Calculated properties

| Crystal | System | Method | Remark | Shortest bond length Pt-Pt [Å] | Longest bond length Pt-Pt [Å] | Bond length Pt-C (to the adsorbate) [Å] |
|---|---|---|---|---|---|---|
| bare Pt(111) | surface Pt atom (bonded to 9 Pt, and to C of the adsorbate; 0.2 Å above the adsorbate-free surface's top heavy atom; one of 3 alike) beside intact adsorbed Mo(CO)6, coverage 0.94 per nm² | r²SCAN+rVV10 | at best metastable, as a reacted form is lower | 2.76 | 2.95 | 1.94 |